one S atom on free-standing graphene with a six-atom hole (one ring) whose 6 rim atoms each carry one H, at a site where it displaces an atom of the sheet
functional: r²SCAN+rVV10
remark: bonds of the sheet break open
distance to the membrane center plane: 1.40 angstrom
lateral distance d_lat to the centre of the defect: 1.47 angstrom
nearest-neighbor distance from guest S to sheet H: 1.34 angstrom
nearest-neighbor distance from guest S to sheet C: 1.78 angstrom